Formula	System	Theory	Remark	Result
splitting of surface-bound AlH(N(CH3)2) into surface-bound AlH and N(CH3)2 fragments on the Al-terminated (100) face of NiAl	-	optB88-vdW//rev-vdW-DF2	this method puts whole depositions too far uphill	reaction energy (each species adsorbed separately) -0.30 eV
the reaction HCOOH* → CHOH* + O* on Ir(111) precovered with 2.9 PF3 per nm²	1.03 nm² cell	rev-vdW-DF2	not checked against measurements	reaction energy (each species adsorbed separately) 0.24 eV
Hf(NH2)I(a) → Hf(NH2)(a) + I(a) on HfN(100)-Hf/N	-	rev-vdW-DF2	this method puts whole depositions too far uphill	reaction energy (each species adsorbed separately) 0.92 eV
adsorbed CH2NH splitting into adsorbed CH2 and NH on the η2-CuAl(001) slab (Al/Cu-terminated, axes b < c < a)	-	rev-vdW-DF2	not checked against measurements	reaction energy (each species adsorbed separately) 0.12 eV
ligand dissociation step Rh(hfac)(CO)2(a) → Rh(CO)2(a) + hfac(a) at the (100) face of Rh	hfac: hexafluoroacetylacetonate	RPBE//rev-vdW-DF2	this method puts whole depositions too far uphill	reaction energy (each species adsorbed separately) -0.17 eV
(110) RuAl with 1.0 Cl nm⁻² on its terrace	etch step *RuCl3 + *Cl → RuCl4(g) (the Ru is an adatom, and takes Cl from the terrace), 1.00 nm² slab cell	RPBE//r2SCAN+rVV10	not checked against measurements; a structure isn't fully relaxed; its electronic state is in doubt; r2SCAN+rVV10's magnetism here may be an artefact; the open-shell product is less sure	reaction energy (to the separated products) 3.80 eV; desorption energy of the gaseous product (from its lowest adsorbed form found) 4.20 eV
reaction CH3CH(CH2)CH3* → CH3C(CH2)CH3* + H* on Al-terminated θ-CuAl2(001) precovered with 2.7 (Cp) per nm²	slab cell with a surface area of 1.83 nm²	r2SCAN+rVV10//rev-vdW-DF2	not checked against measurements; the layer rearranges into a higher form than its reference, and a lower one may exist	reaction energy (each species adsorbed separately) -0.26 eV
H2O* → OH* + H* on Ru(0001) at a DMPD precoverage of 1.3 nm⁻²	1.59 nm² cell, dmpd: 2,4-dimethylpentadienyl	optB88-vdW//rev-vdW-DF2	not checked against measurements	reaction energy (each species adsorbed separately) -0.43 eV
a-SiO2 slab with a surface OH concentration of 4.1 per nm²	reaction O-H* + O-SnMe3* → (O)2SnMe2* + CH4 (later ligand exchange; following O-H* + SnMe4 → O-SnMe3* + CH4; the grafted Sn is bonded to one O of the surface), A_cell = 1.45 nm²	r2SCAN+rVV10	not checked against measurements; one patch of a glass that a learned potential made	reaction energy (to the separated products, at the best site found) -0.40 eV
H-terminated Ge(111) with one H per top-layer Ge atom	etch step (*Ge)2GeBr2 + Br2(g) → (*Ge)GeBr3 + *GeBr (Br2 breaking the Ge-Ge back bond; once the site has reacted with 1 HBr), 1.25 nm² slab cell	HSE06-D3(BJ)//r2SCAN+rVV10	not checked against measurements	reaction energy (from the separated reactants to the product, at the best site found) -0.99 eV
alpha-AlF3 (01-12), 5-fold coordinated site	ligand transfer F* + SiBr4 → Br* + SiFBr3, which hands Br to a top Al atom (originally bonded to 5 F), 1.92 nm² slab cell	ωB97M-V//r2SCAN+rVV10	not checked against measurements; the ligand ends on another atom	reaction energy (from the most strongly bound state found to the separated products) 1.09 eV
the reaction Al(N(CH3)2)2(Me-amd)* → Al(N(CH3)2)(Me-amd)* + N(CH3)2* on Al-terminated Ni2Al3(10-11)	Me-amd: N,N'-dimethylacetamidinate	optB88-vdW//rev-vdW-DF2	this method puts whole depositions too far uphill	reaction energy (each species adsorbed separately) -0.34 eV
reaction of surface-bound Si3H8 with one fluorine adatom to yield SiH3SiH2SiH2 and HF, both adsorbed, on the Si-terminated (210) face of HfSi (b axis shortest, a axis longest)	-	optB88-vdW//rev-vdW-DF2	not checked against measurements; an adsorbate has partly split	reaction energy (each species adsorbed separately) 1.17 eV
amorphous Si3N4 with NH2 and NH surface densities of 4.3 and 4.3 nm⁻²	etch step (*N)Si(OH)3 + H2O(g) → *NH + Si(OH)4(g) (H2O breaking the last Si-N back bond; once the site has reacted with 2 H2O), reaction site: Si, initial bonds to O: 1.63, 1.64 and 1.64 Å, to N: 1.71 Å, bond broken: 1.71 Å, cell area: 1.16 nm²	RPBE//r2SCAN+rVV10	not checked against measurements; its edge-sharing tetrahedra may be unusually reactive; one patch of a glass that a learned potential made; one site of one small amorphous model; the surface is metastable, as it has a lower form	reaction energy (from the separated reactants to the separated products) -0.01 eV; reaction energy (from the separated reactants to the adsorbed products, before desorption) 0.01 eV; desorption energy of the gaseous product -0.02 eV
the reaction SiH4* → SiH3* + H* on Ru/Si-terminated CsCl-type RuSi(110) precovered with 6.2 CO per nm²	0.97 nm² cell	rev-vdW-DF2	not checked against measurements; it may split as it lands	reaction energy (each species adsorbed separately) -0.28 eV
dimerized Si(100)-(2×1) with one terminal Si-F bond per dimer atom	etch step (*Si)2SnF2 → the surface without it + SnF2(g) (SnF2 leaving; once the site has reacted with 1 F2; Sn in place of the reacting Si atom), A_cell = 1.18 nm²	r2SCAN+rVV10	not checked against measurements; the product is barely a minimum	reaction energy (to the adsorbed products, before desorption) 1.34 eV
bare Si0.5Ge0.5(100) in the p(2×2) buckled-dimer reconstruction	etch step (*Ge)2(*SiF)GeF → the surface without it + GeF2(g) (GeF2 leaving, with its neighbour's F; once the site has reacted with 1 F2), A_cell = 1.22 nm²	HSE06-D3(BJ)//r2SCAN+rVV10	r2SCAN+rVV10 missed its lab check on desorption; for the first to leave a perfect terrace; one random arrangement of the alloy; other bonds change too	reaction energy (to the separated products) 4.88 eV; desorption energy of the gaseous product 1.09 eV
elementary step MoF5(ads) + SiCl3(ads) → MoF4(ads) + SiCl3F(ads) on Mo/Si-terminated tetragonal MoSi2(110)	-	rev-vdW-DF2	this method puts whole depositions too far uphill	reaction energy (each species adsorbed separately) -0.99 eV
reaction Mo((CH3)3CNH)((CH3)3CN)N* → Mo((CH3)3CN)2N* + H* on Mo/N-terminated β-Mo2N(001)	-	rev-vdW-DF2	this method puts whole depositions too far uphill; the program warned about an electronic state	reaction energy (each species adsorbed separately) 0.06 eV
reaction Al(CH3)(Cp)* → Al(CH3)* + (Cp)* on Al-terminated D023-ZrAl3(110)	-	r2SCAN+rVV10//rev-vdW-DF2	this method puts whole depositions too far uphill	reaction energy (each species adsorbed separately) -0.31 eV
SiF2CH3(a) → CH3(a) + SiF2(a), CoSi2(110), Co/Si termination	-	r2SCAN+rVV10//rev-vdW-DF2	not checked against measurements	reaction energy (each species adsorbed separately) 0.24 eV
amorphous ZnSnO3	reaction Zn-O + H2O → Zn-OH + H-O of one molecule with one Zn-O bond, at one 2.01 Å bond picked for a low transition state, with the attacked Zn bonded to 4 O, and the leaving O to 2 Sn and 1 Zn at angles of 98° and 132° to the bond	rev-vdW-DF2 on r2SCAN+rVV10 geometries	the same calculation in r2SCAN+rVV10 missed its lab check on reaction energies; a learned potential made the glass; other bonds change too; the search is unsure in glasses with a metal; includes a lasting rearrangement of the glass	reaction energy (from the free gas and the empty glass, negative if favourable) 0.11 eV
vitreous InGaZnO4	reaction In-O + HBr → In-Br + H-O of one molecule with one In-O bond, site-averaged over 3 representative bonds	rev-vdW-DF2 on r2SCAN+rVV10 geometries	the same calculation in r2SCAN+rVV10 missed its lab check on reaction energies; a learned potential made the glass; the search is unsure in glasses with a metal; at some sites the attacked bond doesn't fully break	reaction energy (from the free gas and the empty glass, negative if favourable) 1.85 eV
dissociation of adsorbed Si2H6 into SiH3SiH2* and H* on Si-terminated Mo3Si(110) bearing 3.7 N(CH3)2 per nm²	slab cell with a surface area of 1.35 nm²	r2SCAN+rVV10//rev-vdW-DF2	not checked against measurements; the layer rearranges into a higher form than its reference, and a lower one may exist; an adsorbate has partly split; an adsorbed state may be short-lived; the search may have missed a lower arrangement of the layer	reaction energy (each species adsorbed separately) -0.35 eV
GaF3(01-12) slab at its fivefold-coordinated site	ligand transfer F* + SiCl4 → Cl* + SiFCl3, which hands Cl to a top Ga atom (originally bonded to 5 F; already with 1 Cl in place of as many F), 2.01 nm² slab cell	RPBE//r2SCAN+rVV10	not checked against measurements; other bonds change too; the ligand ends on another atom	reaction energy (from the separated reactants to the separated products) -0.87 eV; desorption energy of the gaseous product -1.18 eV
the reaction Ta(N(CH3)2)5(NH3)* → Ta(N(CH3)2)5(NH2)* + H* on N-terminated ε-TaN(10-11)	-	r2SCAN+rVV10//rev-vdW-DF2	this method puts whole depositions too far uphill	reaction energy (each species adsorbed separately) -2.37 eV
vitreous Si4O5N2	reaction Si-N + H2 → Si-H + H-N of one molecule with one Si-N bond, cleavage of one typical 1.74 Å bond between the attacked Si (bonded to 2 O, 2 N) and N (bonded to 3 Si, at 115° and 126° to the cleaved bond)	PBE0-D3(BJ) on r2SCAN+rVV10 geometries	the same calculation in r2SCAN+rVV10 missed its lab check on reaction energies; a learned potential made the glass	reaction energy (from the free gas and the empty glass, negative if favourable) 0.79 eV
splitting of surface-bound SiH2Cl2 into adsorbed SiH2Cl and one chlorine adatom on the silicon-terminated (10-12) face of TaSi2 precovered with 7.9 bromine atoms per square nanometer	slab cell with a surface area of 1.53 nm²	RPBE//rev-vdW-DF2	not checked against measurements; the surface itself rearranges; an adsorbed state may be short-lived; it may split as it lands; the layer rearranges into a lower form than its reference; the layer rearranges into a higher form than its reference, and a lower one may exist; the layer has a lower arrangement that the search missed; may include a further rebuilding of the surface	reaction energy (each species adsorbed separately) 1.99 eV